Relaxed structures from a DFT study of cyclo[CCHCHCHCH] adsorbed on Si-terminated NiSi2(111) precovered with 7.8 O per nm²

They can include metastable forms and reference structures, such as a clean host or a free molecule. Learned potentials proposed many of the starting structures, and made any amorphous part.

A slab (C5H4Ni36O9Si72), relaxed in rev-vdW-DF2 with the first 54 atoms held:
126
Lattice="11.5344 0 0 -5.7672 9.9891 0 0 0 27.5" pbc="T T F"
Si 0 2.22 6
Si 3.845 2.22 6
Si 7.69 2.22 6
Si -1.922 5.55 6
Si 1.922 5.55 6
Si 5.767 5.55 6
Si -3.845 8.879 6
Si 0 8.879 6
Si 3.845 8.879 6
Ni 1.922 1.11 6.785
Ni 5.767 1.11 6.785
Ni 9.612 1.11 6.785
Ni 0 4.44 6.785
Ni 3.845 4.44 6.785
Ni 7.69 4.44 6.785
Ni -1.922 7.769 6.785
Ni 1.922 7.769 6.785
Ni 5.767 7.769 6.785
Si 0 0 7.57
Si 3.845 0 7.57
Si 7.69 0 7.57
Si -1.922 3.33 7.57
Si 1.922 3.33 7.57
Si 5.767 3.33 7.57
Si -3.845 6.659 7.57
Si 0 6.659 7.57
Si 3.845 6.659 7.57
Si 1.922 1.11 9.139
Si 5.767 1.11 9.139
Si 9.612 1.11 9.139
Si 0 4.44 9.139
Si 3.845 4.44 9.139
Si 7.69 4.44 9.139
Si -1.922 7.769 9.139
Si 1.922 7.769 9.139
Si 5.767 7.769 9.139
Ni 0 0 9.924
Ni 3.845 0 9.924
Ni 7.69 0 9.924
Ni -1.922 3.33 9.924
Ni 1.922 3.33 9.924
Ni 5.767 3.33 9.924
Ni -3.845 6.659 9.924
Ni 0 6.659 9.924
Ni 3.845 6.659 9.924
Si 0 2.22 10.709
Si 3.845 2.22 10.709
Si 7.69 2.22 10.709
Si -1.922 5.55 10.709
Si 1.922 5.55 10.709
Si 5.767 5.55 10.709
Si -3.845 8.879 10.709
Si 0 8.879 10.709
Si 3.845 8.879 10.709
Si 0.021 0.009 12.27
Si -1.879 3.336 12.285
Si 1.944 3.281 12.3
Si 5.765 3.262 12.302
Si 3.855 6.627 12.264
Si -3.789 6.716 12.29
Si 0.057 6.702 12.304
Si -1.886 9.963 12.31
Si 1.938 9.961 12.287
Ni 7.722 2.212 13.018
Ni 1.979 5.506 13.038
Ni 5.802 5.545 12.975
Ni -1.873 5.61 12.972
Ni 3.897 8.82 12.992
Ni 3.843 2.178 13.11
Ni -3.856 8.92 13.059
Ni 0.041 8.912 13.096
Ni 0.031 2.202 13.162
Si 7.762 4.484 13.719
Si 9.623 1.028 13.761
Si -0.004 4.481 13.769
Si 3.904 4.395 13.862
Si 1.932 7.748 13.877
Si 5.787 7.734 13.894
Si -1.866 7.803 14.009
Si 1.961 1.09 14.076
Si 5.745 1.103 14.132
Si 7.796 2.208 15.307
Si 5.824 5.46 15.299
Si 3.836 8.724 15.341
Si 1.947 5.341 15.388
Si -1.897 5.519 15.411
Si -3.876 8.821 15.399
Si -0.004 2.011 15.614
Si 3.835 2.01 15.65
Ni 9.525 0.913 16.025
Ni -0.055 4.224 15.962
Ni 7.693 4.354 15.954
Ni 3.902 4.275 16.095
Ni 2.094 7.436 16.097
Ni 5.768 7.647 16.218
Ni -2.233 7.574 16.271
Ni 1.913 0.948 16.489
Ni 5.955 2.071 16.534
Si 9.553 3.25 16.82
Si 1.877 3.344 16.977
Si 5.646 9.819 17
Si 7.447 0.475 17.14
O 1.014 8.912 17.14
Si 4.226 6.455 17.286
Si -0.479 8.139 17.639
Si -4.035 7.08 17.734
Si 6.345 4.419 17.841
Si -2.744 9.372 17.838
O 4.735 4.986 17.947
Si 1.489 6.072 17.927
C 9.019 0.887 18.079
O 1.522 4.446 18.28
O 6.252 2.907 18.361
O 2.956 6.787 18.353
C 10.184 0.076 18.613
C 9.235 2.294 18.586
O 7.194 5.673 18.596
O 0.222 6.895 18.562
O -1.214 9.342 18.557
O -3.735 8.352 18.788
H 4.207 9.034 18.931
H 8.335 2.803 18.958
C 10.898 0.968 19.542
C -1.141 2.225 19.49
H -0.756 3.089 20.031
H 0.228 0.646 20.122

A slab (C5H4Ni36O9Si72), relaxed in rev-vdW-DF2 with the first 54 atoms held:
126
Lattice="11.5344 0 0 -5.7672 9.9891 0 0 0 27.5" pbc="T T F"
Si 0 2.22 6
Si 3.845 2.22 6
Si 7.69 2.22 6
Si -1.922 5.55 6
Si 1.922 5.55 6
Si 5.767 5.55 6
Si -3.845 8.879 6
Si 0 8.879 6
Si 3.845 8.879 6
Ni 1.922 1.11 6.785
Ni 5.767 1.11 6.785
Ni 9.612 1.11 6.785
Ni 0 4.44 6.785
Ni 3.845 4.44 6.785
Ni 7.69 4.44 6.785
Ni -1.922 7.769 6.785
Ni 1.922 7.769 6.785
Ni 5.767 7.769 6.785
Si 0 0 7.57
Si 3.845 0 7.57
Si 7.69 0 7.57
Si -1.922 3.33 7.57
Si 1.922 3.33 7.57
Si 5.767 3.33 7.57
Si -3.845 6.659 7.57
Si 0 6.659 7.57
Si 3.845 6.659 7.57
Si 1.922 1.11 9.139
Si 5.767 1.11 9.139
Si 9.612 1.11 9.139
Si 0 4.44 9.139
Si 3.845 4.44 9.139
Si 7.69 4.44 9.139
Si -1.922 7.769 9.139
Si 1.922 7.769 9.139
Si 5.767 7.769 9.139
Ni 0 0 9.924
Ni 3.845 0 9.924
Ni 7.69 0 9.924
Ni -1.922 3.33 9.924
Ni 1.922 3.33 9.924
Ni 5.767 3.33 9.924
Ni -3.845 6.659 9.924
Ni 0 6.659 9.924
Ni 3.845 6.659 9.924
Si 0 2.22 10.709
Si 3.845 2.22 10.709
Si 7.69 2.22 10.709
Si -1.922 5.55 10.709
Si 1.922 5.55 10.709
Si 5.767 5.55 10.709
Si -3.845 8.879 10.709
Si 0 8.879 10.709
Si 3.845 8.879 10.709
Si 0.03 -0.001 12.297
Si 1.96 3.332 12.286
Si 5.78 3.313 12.255
Si -1.865 3.375 12.294
Si 3.803 6.618 12.303
Si -3.842 6.663 12.277
Si 0.02 6.663 12.292
Si -1.871 9.979 12.278
Si 1.931 9.955 12.273
Ni 3.918 2.201 13.036
Ni 7.72 2.209 12.977
Ni 5.751 5.499 13.024
Ni 3.839 8.868 13.012
Ni 0.025 2.228 13.055
Ni 1.882 5.52 13.082
Ni -1.938 5.609 13.067
Ni -3.776 8.887 13.105
Ni 0.036 8.88 13.073
Si 5.771 7.737 13.66
Si 9.631 1.108 13.811
Si 1.974 1.153 13.817
Si 7.681 4.418 13.807
Si 3.786 4.441 13.909
Si 5.831 1.097 13.96
Si -0.018 4.437 14.045
Si 1.934 7.677 14.042
Si -1.826 7.815 14.01
Si 7.736 2.214 15.296
Si 3.922 8.844 15.337
Si 3.938 2.236 15.387
Si 5.696 5.348 15.432
Si -1.881 5.617 15.404
Si 0.115 2.232 15.478
Si -3.737 8.807 15.515
Si 0.168 8.887 15.497
Ni 5.835 7.66 15.851
Ni 1.972 1.015 16.025
Ni 9.712 1.09 16.017
Ni 7.789 4.433 16.039
Ni 3.661 4.367 16.219
Ni 5.947 1.149 16.296
Ni 2.15 7.965 16.306
Ni -1.818 7.855 16.36
Ni -0.808 3.989 16.601
Si 5.803 9.862 16.707
Si 7.665 6.614 16.784
Si 3.975 0.18 16.901
Si 3.98 6.619 16.911
Si 1.56 4.427 17.317
Si -0.547 5.933 17.643
Si 9.021 2.942 17.675
O 8.918 1.255 17.944
O 1.071 5.945 17.945
C 5.393 7.426 17.897
Si 7.432 0.333 18.006
Si 3.435 2.876 18.032
O 3.18 1.189 18.057
O 1.962 8.772 18.076
O 7.498 3.467 18.243
O -1.451 7.09 18.24
Si 6.184 2.374 18.275
C 5.419 8.861 18.403
C 6.623 6.769 18.49
O 2.048 3.512 18.668
H 4.45 9.273 18.723
H 6.535 5.73 18.841
O 4.845 3.119 18.878
O 6.697 1.14 19.279
C -4.321 7.758 19.415
C -4.996 8.929 19.364
H -4.742 9.832 19.92
H -3.427 7.558 20.003

A slab (C5H4Ni36O9Si72), relaxed in rev-vdW-DF2 with the first 54 atoms held:
126
Lattice="11.5344 0 0 -5.7672 9.9891 0 0 0 27.5" pbc="T T F"
Si 0 2.22 6
Si 3.845 2.22 6
Si 7.69 2.22 6
Si -1.922 5.55 6
Si 1.922 5.55 6
Si 5.767 5.55 6
Si -3.845 8.879 6
Si 0 8.879 6
Si 3.845 8.879 6
Ni 1.922 1.11 6.785
Ni 5.767 1.11 6.785
Ni 9.612 1.11 6.785
Ni 0 4.44 6.785
Ni 3.845 4.44 6.785
Ni 7.69 4.44 6.785
Ni -1.922 7.769 6.785
Ni 1.922 7.769 6.785
Ni 5.767 7.769 6.785
Si 0 0 7.57
Si 3.845 0 7.57
Si 7.69 0 7.57
Si -1.922 3.33 7.57
Si 1.922 3.33 7.57
Si 5.767 3.33 7.57
Si -3.845 6.659 7.57
Si 0 6.659 7.57
Si 3.845 6.659 7.57
Si 1.922 1.11 9.139
Si 5.767 1.11 9.139
Si 9.612 1.11 9.139
Si 0 4.44 9.139
Si 3.845 4.44 9.139
Si 7.69 4.44 9.139
Si -1.922 7.769 9.139
Si 1.922 7.769 9.139
Si 5.767 7.769 9.139
Ni 0 0 9.924
Ni 3.845 0 9.924
Ni 7.69 0 9.924
Ni -1.922 3.33 9.924
Ni 1.922 3.33 9.924
Ni 5.767 3.33 9.924
Ni -3.845 6.659 9.924
Ni 0 6.659 9.924
Ni 3.845 6.659 9.924
Si 0 2.22 10.709
Si 3.845 2.22 10.709
Si 7.69 2.22 10.709
Si -1.922 5.55 10.709
Si 1.922 5.55 10.709
Si 5.767 5.55 10.709
Si -3.845 8.879 10.709
Si 0 8.879 10.709
Si 3.845 8.879 10.709
Si 11.522 0 12.28
Si -1.867 3.307 12.283
Si 1.974 3.332 12.293
Si 5.807 3.271 12.299
Si 3.875 6.642 12.262
Si -3.794 6.695 12.288
Si 0.022 6.689 12.289
Si -1.913 9.98 12.319
Si 1.903 9.952 12.299
Ni 3.882 2.209 13.041
Ni 7.745 2.18 13.041
Ni -1.881 5.542 12.992
Ni 5.821 5.537 12.969
Ni 1.967 5.57 13.033
Ni 3.83 8.816 13.048
Ni -3.892 8.911 13.038
Ni 0.075 2.23 13.118
Ni -0.019 8.89 13.083
Si 9.674 1.04 13.775
Si 7.743 4.438 13.777
Si 0.038 4.485 13.809
Si 3.889 4.439 13.86
Si 5.735 7.745 13.945
Si -1.934 7.77 13.924
Si 1.865 7.796 13.906
Si 2.014 1.133 13.981
Si 5.779 1.074 14.081
Si 5.851 5.519 15.285
Si 7.842 2.187 15.36
Si -1.822 5.573 15.399
Si 1.901 5.667 15.409
Si -3.934 8.912 15.378
Si 3.946 2.282 15.492
Si 3.66 8.681 15.507
Si 0.074 2.133 15.557
Ni 9.736 0.942 16.001
Ni 0.016 4.352 16.015
Ni 7.819 4.389 15.971
Ni 3.953 4.599 16.119
Ni -2.327 7.583 16.188
Ni 1.446 7.912 16.188
Ni 1.987 1.241 16.28
Ni 5.97 1.589 16.344
Ni 5.633 7.623 16.313
Si 9.668 3.201 16.772
Si 7.702 0.102 16.944
Si 2.056 3.606 16.929
Si -5.569 9.772 17.192
Si 7.379 6.584 17.424
Si -0.541 7.965 17.625
Si 4.276 6.293 17.737
O 7.178 4.935 17.834
Si 5.602 4.154 17.852
C 9.126 0.84 17.977
Si 1.452 6.273 17.968
O 5.796 2.591 18.058
Si -2.924 8.701 18.085
O -4.038 9.959 18.111
O 1.396 4.6 18.175
C 9.15 2.265 18.485
O 2.903 6.827 18.531
C 10.321 0.167 18.618
O -1.408 9.046 18.644
H 8.181 2.728 18.729
O 0.125 6.878 18.735
O -3.723 7.42 18.824
O 4.933 5.261 18.911
H 4.388 9.127 18.976
C -1.319 2.323 19.499
C 10.866 1.138 19.586
H -1.087 3.222 20.07
H 0.179 0.921 20.235

A slab (C5H4Ni36O9Si72), relaxed in rev-vdW-DF2 with the first 54 atoms held:
126
Lattice="11.5344 0 0 -5.7672 9.9891 0 0 0 27.5" pbc="T T F"
Si 0 2.22 6
Si 3.845 2.22 6
Si 7.69 2.22 6
Si -1.922 5.55 6
Si 1.922 5.55 6
Si 5.767 5.55 6
Si -3.845 8.879 6
Si 0 8.879 6
Si 3.845 8.879 6
Ni 1.922 1.11 6.785
Ni 5.767 1.11 6.785
Ni 9.612 1.11 6.785
Ni 0 4.44 6.785
Ni 3.845 4.44 6.785
Ni 7.69 4.44 6.785
Ni -1.922 7.769 6.785
Ni 1.922 7.769 6.785
Ni 5.767 7.769 6.785
Si 0 0 7.57
Si 3.845 0 7.57
Si 7.69 0 7.57
Si -1.922 3.33 7.57
Si 1.922 3.33 7.57
Si 5.767 3.33 7.57
Si -3.845 6.659 7.57
Si 0 6.659 7.57
Si 3.845 6.659 7.57
Si 1.922 1.11 9.139
Si 5.767 1.11 9.139
Si 9.612 1.11 9.139
Si 0 4.44 9.139
Si 3.845 4.44 9.139
Si 7.69 4.44 9.139
Si -1.922 7.769 9.139
Si 1.922 7.769 9.139
Si 5.767 7.769 9.139
Ni 0 0 9.924
Ni 3.845 0 9.924
Ni 7.69 0 9.924
Ni -1.922 3.33 9.924
Ni 1.922 3.33 9.924
Ni 5.767 3.33 9.924
Ni -3.845 6.659 9.924
Ni 0 6.659 9.924
Ni 3.845 6.659 9.924
Si 0 2.22 10.709
Si 3.845 2.22 10.709
Si 7.69 2.22 10.709
Si -1.922 5.55 10.709
Si 1.922 5.55 10.709
Si 5.767 5.55 10.709
Si -3.845 8.879 10.709
Si 0 8.879 10.709
Si 3.845 8.879 10.709
Si 7.651 0.002 12.306
Si -1.87 3.329 12.279
Si 1.983 3.308 12.273
Si 5.818 3.286 12.289
Si 3.868 6.636 12.27
Si -3.796 6.668 12.302
Si 0.013 6.687 12.292
Si -1.939 9.95 12.318
Si 5.758 9.955 12.281
Ni 0.067 2.189 13.033
Ni 3.911 2.187 12.974
Ni 1.952 5.549 13.015
Ni 5.799 5.521 13.021
Ni -1.877 5.554 13.048
Ni 3.806 8.834 13.026
Ni 7.751 2.238 13.071
Ni -3.906 8.859 13.097
Ni -0.051 8.884 13.085
Si 9.668 1.089 13.765
Si 0.067 4.39 13.823
Si 3.865 4.396 13.815
Si 1.847 7.8 13.841
Si 2.01 1.094 13.898
Si 7.723 4.472 13.871
Si 5.837 1.074 14.029
Si 5.689 7.719 13.951
Si -1.96 7.813 14.084
Si 3.989 2.228 15.341
Si 1.896 5.696 15.342
Si 7.906 2.362 15.434
Si -1.611 5.502 15.379
Si 5.828 5.492 15.408
Si 3.728 8.871 15.42
Si 0.197 2.204 15.515
Si -4.09 8.864 15.5
Ni 9.811 1.096 15.993
Ni 0.227 4.425 16.103
Ni 3.8 4.441 16.066
Ni 7.926 4.596 16.121
Ni 1.642 8.049 16.067
Ni 2.146 1.201 16.152
Ni -2.578 7.273 16.221
Ni 6.029 1.512 16.259
Ni 5.523 7.669 16.297
Si 7.835 0.162 16.94
Si -1.683 3.311 16.876
Si 3.554 6.644 16.863
Si 2.027 3.269 17.157
Si -0.458 7.746 17.228
Si -2.824 9.668 17.527
O -3.483 6.074 17.602
Si 5.151 3.766 17.652
C 9.306 0.751 17.995
O 5.624 2.291 18.02
Si 1.144 5.579 17.986
Si 6.491 6.35 18.04
O -1.406 8.95 18.002
O 2.555 6.5 18.208
Si 5.969 8.813 18.271
O -0.074 6.603 18.448
C 9.331 2.171 18.513
O 1.578 4.087 18.626
O 5.859 4.916 18.587
O -4.066 9.506 18.6
H 8.34 2.625 18.699
C 4.485 9.935 18.905
O 6.144 7.439 19.24
H 3.921 9.119 19.407
C 10.268 2.188 19.648
C 10.762 0.955 19.884
H -1.024 3.088 20.213
H -0.067 0.703 20.677

A slab (Ni36O9Si72), relaxed in rev-vdW-DF2 with the first 54 atoms held:
117
Lattice="11.5344 0 0 -5.7672 9.9891 0 0 0 27.5" pbc="T T F"
Si 0 2.22 6
Si 3.845 2.22 6
Si 7.69 2.22 6
Si -1.922 5.55 6
Si 1.922 5.55 6
Si 5.767 5.55 6
Si -3.845 8.879 6
Si 0 8.879 6
Si 3.845 8.879 6
Ni 1.922 1.11 6.785
Ni 5.767 1.11 6.785
Ni 9.612 1.11 6.785
Ni 0 4.44 6.785
Ni 3.845 4.44 6.785
Ni 7.69 4.44 6.785
Ni -1.922 7.769 6.785
Ni 1.922 7.769 6.785
Ni 5.767 7.769 6.785
Si 0 0 7.57
Si 3.845 0 7.57
Si 7.69 0 7.57
Si -1.922 3.33 7.57
Si 1.922 3.33 7.57
Si 5.767 3.33 7.57
Si -3.845 6.659 7.57
Si 0 6.659 7.57
Si 3.845 6.659 7.57
Si 1.922 1.11 9.139
Si 5.767 1.11 9.139
Si 9.612 1.11 9.139
Si 0 4.44 9.139
Si 3.845 4.44 9.139
Si 7.69 4.44 9.139
Si -1.922 7.769 9.139
Si 1.922 7.769 9.139
Si 5.767 7.769 9.139
Ni 0 0 9.924
Ni 3.845 0 9.924
Ni 7.69 0 9.924
Ni -1.922 3.33 9.924
Ni 1.922 3.33 9.924
Ni 5.767 3.33 9.924
Ni -3.845 6.659 9.924
Ni 0 6.659 9.924
Ni 3.845 6.659 9.924
Si 0 2.22 10.709
Si 3.845 2.22 10.709
Si 7.69 2.22 10.709
Si -1.922 5.55 10.709
Si 1.922 5.55 10.709
Si 5.767 5.55 10.709
Si -3.845 8.879 10.709
Si 0 8.879 10.709
Si 3.845 8.879 10.709
Si -1.881 3.301 12.274
Si 1.972 3.3 12.264
Si 5.808 3.307 12.294
Si -3.798 6.67 12.304
Si 0.007 6.671 12.289
Si 3.877 6.657 12.275
Si -1.93 9.946 12.32
Si 1.898 9.984 12.317
Si 5.771 9.954 12.279
Ni 0.062 2.18 13.046
Ni 3.897 2.191 12.962
Ni -1.888 5.525 13.03
Ni 1.961 5.546 13.003
Ni 7.728 2.223 13.054
Ni 5.798 5.558 13.061
Ni -3.887 8.856 13.1
Ni -0.042 8.867 13.084
Ni 3.845 8.855 13.056
Si 0.074 4.39 13.801
Si 3.864 4.402 13.808
Si 1.882 7.795 13.813
Si 1.994 1.085 13.898
Si 9.66 1.1 13.855
Si 7.716 4.457 13.863
Si 5.816 1.064 14.023
Si 5.71 7.756 14.036
Si -1.947 7.776 14.087
Si 3.923 2.221 15.299
Si -1.641 5.384 15.346
Si 1.889 5.646 15.339
Si 7.811 2.36 15.425
Si 0.133 2.108 15.523
Si 5.799 5.487 15.463
Si -4.029 8.833 15.518
Si 3.723 8.872 15.5
Ni 1.596 7.953 16.005
Ni 9.646 1.119 16.093
Ni 0.22 4.367 16.074
Ni 3.791 4.418 16.062
Ni 7.886 4.532 16.112
Ni 2.127 1.131 16.163
Ni -2.555 7.181 16.204
Ni 5.922 1.504 16.256
Ni 5.523 7.644 16.448
Si 7.666 0.093 16.753
Si -1.709 3.296 16.898
Si 3.512 6.61 16.895
Si 1.995 3.23 17.107
Si -0.458 7.676 17.179
O -3.405 5.922 17.567
Si -2.72 9.77 17.623
Si 5.073 3.668 17.668
O -1.337 8.93 17.939
O 5.404 2.152 18.025
Si 1.125 5.512 17.987
Si 6.583 6.147 18.05
O 2.534 6.413 18.242
O -0.095 6.544 18.412
Si 6.293 8.602 18.414
O 1.542 4.003 18.595
O 5.894 4.75 18.597
O -3.851 9.436 18.789
O 6.471 7.22 19.32
